DFT results

Task: estimate the r2SCAN meta-GGA result for decohesion at a (111) layer of aluminum atoms substituting for copper in copper (Cu) [Fm$\bar{3}$m, cubic] (Al areal density 4.52 nm⁻², i.e. 1 per 4 in-plane primitive cells, uncharged cell, interlayer spacing 2.06 Å at the cut) (remark: this method missed its lab check).
Answer: change in relaxed work of separation per Al atom (bulk-to-surface segregation energy, negative if embrittling) -0.24 eV and relative change in relaxed work of separation with respect to the pure crystal -5.6 %